First-principles data

* K2NaMnF6 (I4/mmm): r²SCAN+U average Bader charge of K 0.90 e, average Bader charge of Na 0.90 e, average Bader charge of Mn 2.03 e, average Bader charge of F -0.79 e
* Y₃Rh₂Zn₉ (Immm, orthorhombic): r²SCAN intensity reflection coefficient at 450 nm 51 %, intensity reflection coefficient at 550 nm 62 %, intensity reflection coefficient at 633 nm 69 %, intensity reflection coefficient at 650 nm 70 %
* CsYSn₂Cl₈ (P1̄, triclinic): r²SCAN+rVV10 average Bader charge of Cs 0.88 e, average Bader charge of Y 2.19 e, average Bader charge of Sn 1.33 e, average Bader charge of Cl -0.71 e
* RbSrCuF₆ (Imma, orthorhombic): r²SCAN me*[100] 2.0 mₑ
* Li₂IrSi₃ (P6₃/mmc, hexagonal): r²SCAN N(EF) 0.24 per eV per atom
* Ca3Cu2O4F2 (I4/mmm): r²SCAN+U hull distance 69 meV per atom, mass per unit volume 4.28 g/cm^3
* ScPdGa₅ (P4/mmm, tetragonal): r²SCAN L* (CIELAB colour) 83, a* -1, b* (CIELAB color) 0.00, chroma in the CIE L*a*b* colour space 1
* PrCr₂B₆ (Immm, orthorhombic): r²SCAN C11 411 GPa, C12 77.5 GPa, C13 74.4 GPa, C22 357 GPa, C23 130 GPa, C33 489 GPa
* Cs3NdTm2Se6 (C2/m): r²SCAN+rVV10 VB1–VB2 splitting 0.00 eV
* Rb₃La₂HoTe₆ (C2/m, monoclinic): r²SCAN+rVV10 shifted to the HSE06 gap refractive index along c* at a wavelength of 589 nm 2.53, refractive index nb at 589 nm 2.79, index of refraction for a-polarized light (589 nm) 2.79
* BaCa₂Ag₃ (P4/mmm, tetragonal): r²SCAN Re(ε) at 633 nm -0.61, imaginary relative permittivity (2nk) at 633 nm 9.9
* ordered K₁.₅Na₀.₅AgH₃ (P3̄m1, trigonal): r²SCAN hull distance 47 meV per atom, cohesion energy 2.11 eV per atom, mass per unit volume 2.61 g/cm^3
* Ba2GdAmO6 (Fm-3m), 155Gd Mössbauer spectrum: r²SCAN Gd Mössbauer isomer shift with respect to a source in SmPd₃ 0.41 mm/s, Gd quadrupole coupling constant -0.01 mm/s, electric field gradient Vzz at Gd -0.014 ×10²¹ V/m², quadrupole asymmetry parameter for gadolinium 0.00
* C14H15BrO (P21): r²SCAN+rVV10 CBM effective mass 9.60 mₑ
* AcSc(PO₄)₂ (P3̄m1, trigonal): r²SCAN average Bader volume of Sc 8.4 Å3, average Bader volume of Ac 21.3 Å3, average Bader volume of P 2.7 Å3, average Bader volume of O 16.0 Å3
* TiFeAl₂ (F4̄3m, cubic): r²SCAN average Bader charge of Ti 1.03 e, average Bader charge of Fe -1.57 e, average Bader charge of Al 0.27 e
* AgFeF₄ (Pmna, orthorhombic): r²SCAN+U Ag 4d orbital occupancy per atom 9.9, Ag 4d-band center vs. VBM (occupied states) -1.03 eV, Fe 3d orbital occupancy per atom 5.5, Fe 3d-band center vs. VBM (occupied states) -6.84 eV, F 2p orbital occupancy per atom 5.7, F 2p-band center vs. VBM (occupied states) -4.20 eV
* TaNiB (Pnma, orthorhombic): r²SCAN Ta 5d PDOS at EF (states/eV/Ta atom) 0.11, Ni 3d PDOS at EF (states/eV/Ni atom) 0.080, B 2p PDOS at EF (states/eV/B atom) 0.036
* YZrCu₄ (P4/mmm, tetragonal): r²SCAN shear modulus of elasticity 40.2 GPa, modulus of elasticity in tension 107 GPa, transverse contraction ratio 0.34, mass per unit volume 7.38 g/cm^3, bulk modulus under hydrostatic loading 109 GPa, universal anisotropy index (5G_V/GR + KV/KR − 6) 1.2
* CdNiRhF₆ (P3̄1c, trigonal): r²SCAN+U mean atomic volume 13.2 Å3/atom
* K₃LiRhO₄ (C2/c, monoclinic): r²SCAN electron DOS mass mde 23 mₑ, effective density of states for electrons at T = 300 K 2.7e+21 per cm³, CB1–CB2 separation within the CBM spin channel 0.00 eV, hole mass 17 mₑ, mdh* 13 mₑ, VB effective density of states at 300 K 1.1e+21 per cm³
* Sr₂GaGeAs (P2₁/m, monoclinic): r²SCAN+rVV10 average Bader charge of Sr 1.41 e, average Bader charge of Ga 0.01 e, average Bader charge of Ge -1.25 e, average Bader charge of As -1.57 e
* Rb₂TlFeF₆ (P2₁/c, monoclinic): r²SCAN+U mean atomic volume 18.5 Å3/atom
* La2Pd5Au12 (R-3m): r²SCAN La 5d orbital occupancy per atom 1.9, La 5d-band center vs. EF (occupied states) -3.44 eV, La 4f orbital occupancy per atom 0.2, La 4f-band center vs. EF (occupied states) -2.51 eV, Pd 4d orbital occupancy per atom 9.4, Pd 4d-band center vs. EF (occupied states) -2.47 eV